First-principles data

Calculations on Pr2MnIr2 (space group C2/m) with PBEsol yield an E_f of -0.45 eV/atom.
With SOGGA, we obtain for NiMo2 (space group I4/mcm, No. 140) (under biaxial strain of -0.8% in the (001) plane) a N(E) within ~0.2 eV of EF of 1.034 states/eV per atom, a strain energy Es of 2.520 meV atom⁻¹ and a mean in-plane normal stress in the tension-positive convention of -3.541 GPa.